V5BGe3 in P6_3/mcm, Ga substitutional on B (Ga_{B}), sublattice concentration 1/4
functional: MACE-MPA-0 (machine-learned potential)
ΔE_sub: 1.9 eV